First-principles data

compound  symmetry  system  theory  calculated gap between the highest occupied and lowest unoccupied levels [eV]
Ag₂SeTe₂  P1̄  Pb at the Ag position (next to 3 Ag and 5 Te), substitution level 1/12  DFT-HSE06  0.000
wurtzite-stannite Ag₂HgSe₄Sn  -  -  DFT (LDA)  0.000